3R graphite (C), uniaxial [11-20] strain of +2%, laterally clamped | LDA | lowest ω<sub>opt</sub>(Γ) (< 0 if imaginary) 881.7 cm⁻¹
Mg3SSe2 (space group Immm), -1% biaxial strain in the (001) plane | SOGGA11 | calculated lowest direct band-gap energy E<sub>dir</sub> 2.207 eV
Ni-Pt-Cu compound NiPtCu<sub>8</sub> (space group P4/m) | r2SCAN+rVV10+SOC | calculated band gap 0.0 eV
B19 TiPt, (001) in-plane biaxial strain of +1% | HSE06 (remark: without LO-TO splitting) | highest-frequency Γ mode without LO–TO splitting 246 cm⁻¹